Crystal, Case, Method, Mean net atomic charge (Bader) of added F with 1 Si neighbors [e], Average F–Si bond length of added F bonded to 1 Si [Å]
"initially bare 4H-SiC(11-20), after adsorbing 7.5 HF per nm²", 1.07 nm² cell, r2SCAN+rVV10, -0.88, 1.606